Q: What does HSE give for a defect pair of a substitutional Zr impurity at the Al site and a substitutional Zr impurity at the Al site in aluminum nitride (AlN) (charge +1, spin 1/2, about Cs symmetry, nucleus: Al with 4 N at 1.86 to 1.91 Å, 3.11 Å from the atom with the most spin)?
A: The quadrupole coupling eQVzz/h of ²⁷Al is -3.41 MHz, the field-gradient asymmetry η is 0.51, the net spin on the atom (in its Voronoi cell) is 0.058 electrons, the net p spin on the atom (in its PAW sphere) is 0.004 electrons and the net d spin on the atom (in its PAW sphere) is 0.007 electrons.

Q: What does DD-PBE0 on HSE06 geometries give for the Co interstitial in α-alumina in R-3c (charge 0, spin 1/2, about C1 symmetry, nucleus: Al with 5 O at 1.83 to 1.99 Å, 2.38 Å from the atom with the most spin) (remark: this charge is never the stable one)?
A: The quadrupole coupling eQVzz/h of ²⁷Al is 5.00 MHz and the net spin on the atom (in its Voronoi cell) is -0.016 electrons.